Simulation summary

CrLiRbO4 in P31c, fluorine-for-oxygen substitution (5-fold site), 1 in 24
functional: HSE06
remark: doubtful
calculated widest gap near the Fermi level: 2.564 eV

Nb2Se, film, in (100) orientation,, about 14 Å thick
functional: PBEsol
lattice constant a: 3.395 Å
lattice constant b: 9.259 Å
mean distance to the nearest neighbour: 2.651 Å
height between the outermost atoms: 11.82 Å